Calculated properties

At the r2SCAN+D3(BJ)-ATM level, Bi8PdRh3 [C2/m] (remark: doubtful: the cell and its end members may not have kept one structure) shows a formation energy referenced to the I4/mmm phases of Bi<sub>2</sub>Pd and Bi<sub>2</sub>Rh of -14.75 meV/atom.